We ran r²SCAN+rVV10 on a freestanding sheet of CuNiS$_4$ and found that its E$_{vac}$ − E$_F$ is 5.12 eV. When a (110)-oriented MoW$_2$ZrN$_2$ surface [#99] (film thickness 6.4 Å) is calculated with rev-vdW-DF2, the E$_{vac}$ − E$_F$ is 4.12 eV. We ran WC on a thin (110)-oriented layer of BiRu$_2$Sc (~9 Å thick, outermost Ru replaced by Os) (remark: doubtful) and found that its E$_{vac}$ − E$_F$ is 3.76 eV. We ran r2SCAN on a (100)-oriented Ni$_2$RhRu surface [#119] (film thickness 7.2 Å) and found that its E$_{vac}$ − E$_F$ is 5.04 eV. When a (110)-oriented NiMoTiHf surface [#99] (film thickness 6.7 Å) is calculated with r2SCAN, the E$_{vac}$ − E$_F$ is 4.25 eV. We ran LDA on a (0001)-oriented Sn$_4$Ni$_3$ surface [#166] (film thickness 8.7 Å) and found that its E$_{vac}$ − E$_F$ is 4.10 eV. We ran r²SCAN+SOC on a (110)-oriented ZnAgYLa surface [#99] (film thickness 10.2 Å) and found that its E$_{vac}$ − E$_F$ is 3.20 eV. We ran rev-vdW-DF2 on a freestanding sheet of As$_3$Se$_4$ [#166] (1 monolayer) and found that its E$_{vac}$ − E$_F$ is 4.67 eV. When a (110)-oriented Ag$_4$AuBa$_5$ surface [#123] (film thickness 5.6 Å) is calculated with HSE06, the E$_{vac}$ − E$_F$ is 2.14 eV. We ran r2SCAN on a (001)-oriented NiPt$_5$Fe$_6$ surface [#71] (film thickness 5.6 Å) and found that its E$_{vac}$ − E$_F$ is 4.96 eV. When a (10-10)-oriented Pd$_3$PtTe$_8$ surface [#164] (film thickness 7.0 Å) is calculated with r2SCAN, the E$_{vac}$ − E$_F$ is 4.84 eV. When a (110)-oriented Ag$_7$Au$_3$ surface [#12] (film thickness 7.8 Å) is calculated with r2SCAN, the E$_{vac}$ − E$_F$ is 4.26 eV. We ran SG4 on a (100)-oriented Al$_4$Nb$_2$La surface [#139] (film thickness 10.5 Å) and found that its E$_{vac}$ − E$_F$ is 4.17 eV. When a (001) film of Ir2RhAl8 (about 11 Å thick (on the ordered crystal's own axes), with Pt for the outermost Al) is calculated with PBEsol, the E$_{vac}$ − E$_F$ is 5.20 eV. We ran PBEsol on a thin (110)-oriented layer of IrSr$_2$ (~8 Å thick, outermost Ir replaced by Rh) and found that its E$_{vac}$ − E$_F$ is 2.87 eV. We ran r2SCAN on a (0001)-oriented Bi$_3$Au$_3$Ba surface [#176] (film thickness 4.8 Å) and found that its E$_{vac}$ − E$_F$ is 2.68 eV.